First-principles data

According to a collision-limit estimate on ωB97M(2)//PBE0-D3(BJ), the gas-phase reaction V(NtBu)(OH)3 → V(NtBu)(OH)2 + OH (remark: not checked against measurements) has a log10(k∞,max/s⁻¹) at 200 °C of -26.8, a log10(k∞,max/s⁻¹) at 300 °C of -18.7 and a log10(k∞,max/s⁻¹) at 400 °C of -13.1. According to ωB97M-V//r2SCAN+rVV10, the etch step *HfF5 + *O + HF(g) + HF(g) → *HfF5-F + *O-H + HF(g) (HF splitting its H-F bond over HfF5 and O, with a second HF as the proton's relay) on a-HfO2 with an areal fluorine density of 6.7×10¹⁴ cm⁻² (at a site where one Hf atom starts bonded to F at 1.89, F at 2.06, F at 2.09, F at 2.15, F at 2.16, O at 1.96 Å, 1.19 nm² cell) (remark: not checked against measurements; one patch of a glass that a learned potential made; one site of one small amorphous model; the barrier may be largely the molecule's release from another site; the surface is metastable, as it has a lower form) has an activation energy from the adsorbed state of 0.54 eV, a TS energy relative to separated reactants of -0.84 eV and a reverse barrier from an intermediate of 0.66 eV.